Computed values

1. rutile germanium oxide, As(Ge)-As(Ge), charge state 0: r²SCAN (remark: such values missed their lab check) Ge 2p binding energy shift from the defect-free crystal in the initial-state approximation, for one atom 4.4 Å from the defect centre (lower value of 2 site types at this distance) -0.18 eV, initial-state Ge 2p core-level binding energy shift relative to the pristine crystal for an atom 4.4 Å from the defect center (higher value of 2 inequivalent site types at that distance) 0.13 eV